When the H interstitial neighboring a N-on-C substitution (H_i–N_C) in 4H-SiC (4H polytype, charge +1, spin 1/2, on the quasi-cubic site of C, about Cs symmetry, nucleus: Si with 4 C at 1.88 to 1.89 Å, 3.99 Å from the atom with the most spin) is calculated with HSE06 hybrid DFT (remark: this charge is never the stable one; the isotropic part lacks core polarization), the smallest-magnitude principal value of the ²⁹Si hyperfine tensor is -20.9 MHz, the intermediate-magnitude principal value of the ²⁹Si hyperfine tensor is -21.2 MHz and the ²⁹Si principal hyperfine coupling constant of largest magnitude is -29.0 MHz. When a C-on-Si substitution neighboring a B-on-Si substitution (C_Si–B_Si) in α-quartz SiO2 (space group P3221) (charge 0, spin 1/2, about C1 symmetry, nucleus: Si with 4 O at 1.61 to 1.62 Å, 4.08 Å from the atom with the most spin) is calculated with HSE06 hybrid DFT (remark: the isotropic part lacks core polarization), the smallest-magnitude principal value of the ²⁹Si hyperfine tensor is -2.92 MHz, the intermediate-magnitude principal value of the ²⁹Si hyperfine tensor is -3.00 MHz and the ²⁹Si principal hyperfine coupling constant of largest magnitude is -5.04 MHz. We ran HSE06 hybrid DFT on the Fe interstitial neighboring a B substitutional (Fe_i–B_Si) in diamond cubic Si (charge 0, spin 3/2, about C3v symmetry, nucleus: Si with 1 B at 2.07 Å and 3 Si at 2.39 Å, 4.33 Å from the atom with the most spin) (remark: the isotropic part lacks core polarization) and found that its smallest-magnitude principal value of the ²⁹Si hyperfine tensor is -14.4 MHz, its intermediate-magnitude principal value of the ²⁹Si hyperfine tensor is -14.4 MHz and its ²⁹Si principal hyperfine coupling constant of largest magnitude is -17.1 MHz. When an Y-on-Si substitution (Y_Si) in beta-Si3N4 (charge -2, spin 1/2, about Cs symmetry, nucleus: Si with 4 N at 1.65 to 1.81 Å, 2.9 Å from the atom with the most spin, mean of 2 alike) is calculated with HSE06 hybrid DFT (remark: this charge is never the stable one; the isotropic part lacks core polarization), the smallest-magnitude principal value of the ²⁹Si hyperfine tensor is 3.42 MHz, the intermediate-magnitude principal value of the ²⁹Si hyperfine tensor is 3.65 MHz and the ²⁹Si principal hyperfine coupling constant of largest magnitude is -32.7 MHz. When the H interstitial (H_i) in zinc-blende SiGe (space group F-43m) (an ordered alloy, charge 0, spin 1/2, about C3v symmetry, nucleus: Si with 4 Ge at 2.40 to 2.42 Å, 2.41 Å from the atom with the most spin, mean of 3 alike) is calculated with HSE06 hybrid DFT (remark: this charge is never the stable one; probably depends on the cell's size; sensitive to the k-mesh; the isotropic part lacks core polarization), the smallest-magnitude principal value of the ²⁹Si hyperfine tensor is 1.18 MHz, the intermediate-magnitude principal value of the ²⁹Si hyperfine tensor is 2.34 MHz and the ²⁹Si principal hyperfine coupling constant of largest magnitude is -7.42 MHz. We ran HSE06 hybrid DFT on interstitial H next to interstitial H in Si2N2O (space group Cmc21) (charge +1, spin 1/2, about C1 symmetry, nucleus: Si with 1 O at 1.62 Å and 3 N at 1.72 to 1.73 Å, 2.72 Å from the atom with the most spin) (remark: this charge is never the stable one; the isotropic part lacks core polarization) and found that its smallest-magnitude principal value of the ²⁹Si hyperfine tensor is -0.57 MHz, its intermediate-magnitude principal value of the ²⁹Si hyperfine tensor is -0.63 MHz and its ²⁹Si principal hyperfine coupling constant of largest magnitude is -2.40 MHz.